Calculated properties

| Formula | Space group | System | Method | Remark | Result |
|---|---|---|---|---|---|
| Sr2Cu2ZrSe5 | C2/m | +1.5% uniaxial strain along [010] | r2SCAN | - | longest distance from Cu to its first shell of neighbours 2.455 Å; mean transverse strain -0.381 % |
| trigonal Hf2Nb3CrN6 | P3m1 | - | PBEsol | - | lattice constant a 3.106 Å; lattice constant c 14.99 Å; density 10.23 g/cm³; mean distance to the nearest neighbour 2.169 Å |
| Pd4Ag5 | Immm | +1.5% biaxial strain in the (100) plane | PET-MAD-S 1.6 (machine-learned potential) | - | energy relative to the unstrained cell 3.664 meV/atom; mean in-plane stress, positive in tension 2.421 GPa |
| trigonal CuCoRhF6 | P312 | - | HSE06 | - | net moment 0.3 μB/atom |
| orthorhombic Nb3W6Ta2Mo | Immm | at 1.5 GPa | HSE06 | - | volume 16 Å³/atom |
| AgSbS2 | Pma2 | - | r2SCAN+rVV10 | doubtful | refractive index at 589 nm 3.118 |
| monoclinic Mg3Pb3Cu4In4 | C2/m | C2/m order with 75% unlike pairs | optPBE-vdW | - | density of states within about 0.4 eV of the Fermi level 0.361 states/eV per atom |
| orthorhombic ordered Mg0.5Cd0.5SiAs2 | Fmm2 | - | PET-MAD-S 1.6 (machine-learned potential) | - | volume 24 Å³/atom |
| rhombohedral ZnSc2O | R-3m | on the lattice of MgSc2O | HSE06 | - | bulk modulus 56 GPa |
| In3GaSb4 | I-42m | -1% uniaxial strain along [110] | r2SCAN | - | energy relative to the unstrained cell 0.721 meV/atom; uniaxial stress, positive in tension -0.671 GPa |
| Cs2KMoF6 | Fm-3m | - | optPBE-vdW | - | bulk modulus 37 GPa |
| elpasolite Cs2NaYbF6 | - | - | mBEEF | - | volume 18 Å³/atom |